Calculated properties

* Sr<sub>2</sub>Fe<sub>2</sub>(PO<sub>4</sub>)<sub>3</sub>F<sub>2</sub> (space group P-1): r2SCAN+U mean atomic volume 12.9 Å3/atom
* C<sub>15</sub>H<sub>13</sub>Cl<sub>2</sub>N<sub>5</sub>Zn (space group C2/c): r2SCAN+rVV10 mean atomic volume 10.5 Å3/atom
* PuNd₃N₄ (space group P2/c, monoclinic): r2SCAN mean atomic volume 16.5 Å3/atom
* Y<sub>5</sub>Sc<sub>3</sub>Sb<sub>8</sub> (space group R-3m): r2SCAN+rVV10 mean atomic volume 27.9 Å3/atom
* Y<sub>2</sub>Ag<sub>2</sub>Ga<sub>3</sub> (space group Cmcm): r2SCAN mean atomic volume 20.5 Å3/atom
* Y<sub>10</sub>NiSb<sub>5</sub> (space group Pmc2<sub>1</sub>): r2SCAN+rVV10 mean atomic volume 27.2 Å3/atom
* C<sub>12</sub>H<sub>11</sub>NO<sub>3</sub> (space group P-1): r2SCAN+rVV10 mean atomic volume 8.8 Å3/atom
* K<sub>2</sub>AgCuCl<sub>4</sub> (space group Imma): r2SCAN+rVV10 mean atomic volume 25.8 Å3/atom
* Ba<sub>3</sub>Au<sub>2</sub>Al<sub>4</sub> (space group C2/m): r2SCAN mean atomic volume 28.8 Å3/atom
* AcBiTiO6 (space group P-31c): r2SCAN mean atomic volume 15.0 Å3/atom
* Rb<sub>2</sub>Mo<sub>3</sub>O<sub>10</sub> (space group C2/c): r2SCAN mean atomic volume 17.6 Å3/atom
* Rh<sub>2</sub>NiGe (space group Fmmm): r2SCAN mean atomic volume 13.0 Å3/atom
* NiCu (space group Pnma): r2SCAN mean atomic volume 10.9 Å3/atom
* RbHgAsSe<sub>3</sub> (space group P2<sub>1</sub>/m): r2SCAN+rVV10 mean atomic volume 28.2 Å3/atom
* Cs3LaSb2O6 (space group P-3m1): r2SCAN mean atomic volume 23.5 Å3/atom
* Np(PO4)F (space group C2/m): r2SCAN mean atomic volume 14.0 Å3/atom
* HfZrNi<sub>2</sub>Pd<sub>2</sub>In<sub>2</sub> (space group P-4m2): r2SCAN mean atomic volume 16.6 Å3/atom
* CrFe<sub>3</sub>Rh<sub>4</sub> (space group P4/mmm): r2SCAN mean atomic volume 13.6 Å3/atom
* Sr2Mg5Al5 (space group Pmmm): r2SCAN mean atomic volume 23.5 Å3/atom
* ScRbGeCl₆ (space group P312, trigonal): r2SCAN+rVV10 mean atomic volume 30.4 Å3/atom
* K<sub>3</sub>CdF<sub>6</sub> (space group P-1): r2SCAN mean atomic volume 17.8 Å3/atom
* Y<sub>2</sub>Cu<sub>3</sub>Au (space group Imm2): r2SCAN mean atomic volume 19.5 Å3/atom
* Zr4CoAg (space group P4/mmm): r2SCAN mean atomic volume 20.0 Å3/atom
* EuGdAgTe<sub>3</sub> (space group P2<sub>1</sub>/m): r2SCAN+rVV10 mean atomic volume 30.8 Å3/atom
* CaCo2Si2 (space group P4/nmm): r2SCAN mean atomic volume 14.6 Å3/atom
* NbPt<sub>3</sub>Zn<sub>2</sub> (space group P4/mmm): r2SCAN mean atomic volume 14.8 Å3/atom
* C<sub>21</sub>H<sub>18</sub>O (space group P-1): r2SCAN+rVV10 mean atomic volume 9.1 Å3/atom
* La2ZnMoO6 (space group P-1): r2SCAN+U mean atomic volume 12.8 Å3/atom
* BaAg2SiTe3Se (space group Cm): r2SCAN+rVV10 mean atomic volume 30.0 Å3/atom
* Mg<sub>5</sub>Au<sub>2</sub>Sn<sub>2</sub> (space group Cmce): r2SCAN mean atomic volume 21.9 Å3/atom
* Mg<sub>2</sub>PdSi<sub>2</sub> (space group C2/m): r2SCAN mean atomic volume 17.1 Å3/atom
* Na<sub>2</sub>CaZrSe<sub>4</sub> (space group P2/m): r2SCAN+rVV10 mean atomic volume 24.2 Å3/atom